Calculated properties

interface of SrSnO3 with Sr0.5Ca0.5Zr0.75Sn0.25O3 (substrate: Sr0.5Ca0.5Zr0.75Sn0.25O3(001)) by a dielectric-dependent hybrid + SOC => VBO (SrSnO3 relative to Sr0.5Ca0.5Zr0.75Sn0.25O3) -0.048 eV, computed energy gap of SrSnO3 4.287 eV, computed energy gap of Sr0.5Ca0.5Zr0.75Sn0.25O3 6.423 eV
interface of Al0.1875Ga0.8125N with Al0.0625Ga0.9375N (substrate: GaN(0001)) by HSE06 + SOC (remark: this method failed a lab check: barrier for holes) => VBO (Al0.1875Ga0.8125N relative to Al0.0625Ga0.9375N) -0.095 eV
interface of Sr0.5Pb0.5ZrO3 with LaScO3 (substrate: Sr0.5Pb0.5ZrO3(001)) by a dielectric-dependent hybrid + SOC => VBO (Sr0.5Pb0.5ZrO3 relative to LaScO3) 0.704 eV, computed energy gap of Sr0.5Pb0.5ZrO3 4.310 eV, computed energy gap of LaScO3 6.066 eV
interface of Al0.25Ga0.75N with Al0.125Ga0.875N (substrate: AlN(0001)) by HSE06 + SOC (remark: this method failed a lab check: barrier for holes) => VBO (Al0.25Ga0.75N relative to Al0.125Ga0.875N) -0.118 eV
interface of Sr0.5Pb0.5HfO3 with La0.5Y0.5ScO3 (substrate: KNbO3(001)) by a dielectric-dependent hybrid + SOC => VBO (Sr0.5Pb0.5HfO3 relative to La0.5Y0.5ScO3) 0.588 eV, computed energy gap of Sr0.5Pb0.5HfO3 3.891 eV, computed energy gap of La0.5Y0.5ScO3 6.314 eV
interface of β-Ga2O3 with β-Al1.5In0.5O3 (substrate: β-Al0.75In0.5Ga0.75O3(010)) by a dielectric-dependent hybrid + SOC (remark: this method failed a lab check: barrier for holes) => VBO (β-Ga2O3 relative to β-Al1.5In0.5O3) 0.264 eV
interface of Zn0.625Cd0.375S with Ge (substrate: Ge(110)) by HSE06 + SOC => VBO (Zn0.625Cd0.375S relative to Ge) -2.015 eV, computed energy gap of Zn0.625Cd0.375S 2.563 eV, computed energy gap of Ge 0.716 eV
GaN/In0.125Al0.5Ga0.375N on GaN(0001) by HSE06 + SOC (remark: this method failed a lab check: barrier for holes) => VBO (GaN relative to In0.125Al0.5Ga0.375N) 0.132 eV
interface of CdS with In0.5Ga0.5As (substrate: InP(110)) by HSE06 + SOC => VBO (CdS relative to In0.5Ga0.5As) -1.390 eV, computed energy gap of CdS 2.087 eV, computed energy gap of In0.5Ga0.5As 0.644 eV
interface of β-Al0.5Ga1.5O3 with β-Al1.5In0.25Ga0.25O3 (substrate: β-Al1.5In0.25Ga0.25O3(−201)) by a dielectric-dependent hybrid + SOC (remark: this method failed a lab check: barrier for holes) => VBO (β-Al0.5Ga1.5O3 relative to β-Al1.5In0.25Ga0.25O3) 0.096 eV
In0.0625Al0.75Ga0.1875N/GaN on GaN(0001) by HSE06 + SOC (remark: this method failed a lab check: barrier for holes) => VBO (In0.0625Al0.75Ga0.1875N relative to GaN) -0.440 eV
interface of β-Al0.5Ga1.5O3 with β-AlGaO3 (substrate: β-Al0.5Ga1.5O3(001)) by a dielectric-dependent hybrid + SOC (remark: this method failed a lab check: barrier for holes) => VBO (β-Al0.5Ga1.5O3 relative to β-AlGaO3) 0.131 eV
interface of BaSnO3 with Ba0.5Ca0.5ZrO3 (substrate: Ba0.5Ca0.5ZrO3(001)) by a dielectric-dependent hybrid + SOC => VBO (BaSnO3 relative to Ba0.5Ca0.5ZrO3) -0.108 eV, computed energy gap of BaSnO3 3.156 eV, computed energy gap of Ba0.5Ca0.5ZrO3 5.555 eV
interface of β-Al0.5Ga1.5O3 with β-Al0.25In0.25Ga1.5O3 (substrate: β-AlIn0.25Ga0.75O3(001)) by a dielectric-dependent hybrid + SOC (remark: this method failed a lab check: barrier for holes) => VBO (β-Al0.5Ga1.5O3 relative to β-Al0.25In0.25Ga1.5O3) -0.027 eV
β-Al0.25In0.25Ga1.5O3/β-Al0.5Ga1.5O3 on β-Ga2O3(001) by a dielectric-dependent hybrid + SOC (remark: this method failed a lab check: barrier for holes) => VBO (β-Al0.25In0.25Ga1.5O3 relative to β-Al0.5Ga1.5O3) 0.008 eV
interface of La0.5Y0.5Ga0.75Lu0.25O3 with BiScO3 (substrate: La0.5Y0.5Ga0.75Lu0.25O3(001)) by a dielectric-dependent hybrid + SOC => VBO (La0.5Y0.5Ga0.75Lu0.25O3 relative to BiScO3) -0.933 eV, computed energy gap of La0.5Y0.5Ga0.75Lu0.25O3 6.049 eV, computed energy gap of BiScO3 3.626 eV
BaSn0.75Ti0.25O3/LaGa0.25Sc0.75O3 on LaGa0.25Sc0.75O3(001) by a dielectric-dependent hybrid + SOC => VBO (BaSn0.75Ti0.25O3 relative to LaGa0.25Sc0.75O3) -0.202 eV, computed energy gap of BaSn0.75Ti0.25O3 4.642 eV, computed energy gap of LaGa0.25Sc0.75O3 6.390 eV
interface of β-In0.25Ga1.75O3 with β-In0.5Ga1.5O3 (substrate: β-In0.25Ga1.75O3(010)) by a dielectric-dependent hybrid + SOC (remark: this method failed a lab check: barrier for holes) => VBO (β-In0.25Ga1.75O3 relative to β-In0.5Ga1.5O3) -0.068 eV
interface of Al0.125Ga0.875As with Ge (substrate: GaAs(110)) by HSE06 + SOC => VBO (Al0.125Ga0.875As relative to Ge) -0.674 eV, computed energy gap of Al0.125Ga0.875As 1.441 eV, computed energy gap of Ge 0.711 eV
interface of Hg0.25Mg0.75S0.5625Te0.4375 with InAs (substrate: InAs(110)) by HSE06 + SOC => VBO (Hg0.25Mg0.75S0.5625Te0.4375 relative to InAs) -0.865 eV, computed energy gap of Hg0.25Mg0.75S0.5625Te0.4375 1.891 eV, computed energy gap of InAs 0.300 eV
interface of ZnS0.25Se0.75 with In0.25Al0.5Ga0.25P (substrate: GaAs0.625P0.375(110)) by HSE06 + SOC => VBO (ZnS0.25Se0.75 relative to In0.25Al0.5Ga0.25P) -0.385 eV, computed energy gap of ZnS0.25Se0.75 2.508 eV, computed energy gap of In0.25Al0.5Ga0.25P 2.181 eV
interface of Zn0.1875Cd0.8125S with Ge (substrate: Ge(110)) by HSE06 + SOC => VBO (Zn0.1875Cd0.8125S relative to Ge) -1.893 eV, computed energy gap of Zn0.1875Cd0.8125S 2.228 eV, computed energy gap of Ge 0.716 eV
interface of β-AlIn0.25Ga0.75O3 with β-Al0.25Ga1.75O3 (substrate: β-Ga2O3(010)) by a dielectric-dependent hybrid + SOC (remark: this method failed a lab check: barrier for holes) => VBO (β-AlIn0.25Ga0.75O3 relative to β-Al0.25Ga1.75O3) -0.132 eV
interface of BaSnO3 with BaHf0.75Ti0.25O3 (substrate: BaSnO3(001)) by a dielectric-dependent hybrid + SOC => VBO (BaSnO3 relative to BaHf0.75Ti0.25O3) -0.266 eV, computed energy gap of BaSnO3 3.031 eV, computed energy gap of BaHf0.75Ti0.25O3 4.411 eV
interface of Al0.25Ga0.75N with In0.0625Al0.9375N (substrate: AlN(0001)) by HSE06 + SOC (remark: this method failed a lab check: barrier for holes) => VBO (Al0.25Ga0.75N relative to In0.0625Al0.9375N) 0.460 eV
interface of Al0.3125Ga0.6875N with In0.125Al0.875N (substrate: GaN(0001)) by HSE06 + SOC (remark: this method failed a lab check: barrier for holes) => VBO (Al0.3125Ga0.6875N relative to In0.125Al0.875N) 0.242 eV
KTa0.75Nb0.25O3/LaScO3 on LaScO3(001) by a dielectric-dependent hybrid + SOC => VBO (KTa0.75Nb0.25O3 relative to LaScO3) 0.152 eV, computed energy gap of KTa0.75Nb0.25O3 3.325 eV, computed energy gap of LaScO3 6.168 eV
interface of KTa0.5Sb0.5O3 with KTa0.5Nb0.5O3 (substrate: SrTiO3(001)) by a dielectric-dependent hybrid + SOC => VBO (KTa0.5Sb0.5O3 relative to KTa0.5Nb0.5O3) -0.483 eV, computed energy gap of KTa0.5Sb0.5O3 5.484 eV, computed energy gap of KTa0.5Nb0.5O3 3.378 eV
interface of BiLuO3 with Ba0.5Sr0.5HfO3 (substrate: Ba0.5Sr0.5HfO3(001)) by a dielectric-dependent hybrid + SOC => VBO (BiLuO3 relative to Ba0.5Sr0.5HfO3) 1.203 eV, computed energy gap of BiLuO3 3.547 eV, computed energy gap of Ba0.5Sr0.5HfO3 6.000 eV
interface of GaAs0.4375P0.5625 with Si0.03125Ge0.96875 (substrate: GaAs0.3125P0.6875(110)) by HSE06 + SOC => VBO (GaAs0.4375P0.5625 relative to Si0.03125Ge0.96875) -0.968 eV, computed energy gap of GaAs0.4375P0.5625 1.972 eV, computed energy gap of Si0.03125Ge0.96875 0.525 eV
La0.5Bi0.5ScO3/SrHfO3 on KTa0.25Sb0.75O3(001) by a dielectric-dependent hybrid + SOC => VBO (La0.5Bi0.5ScO3 relative to SrHfO3) 1.364 eV, computed energy gap of La0.5Bi0.5ScO3 3.796 eV, computed energy gap of SrHfO3 6.290 eV
interface of β-Al0.25In0.25Ga1.5O3 with β-Al0.75Ga1.25O3 (substrate: β-Ga2O3(010)) by a dielectric-dependent hybrid + SOC (remark: this method failed a lab check: barrier for holes) => VBO (β-Al0.25In0.25Ga1.5O3 relative to β-Al0.75Ga1.25O3) 0.008 eV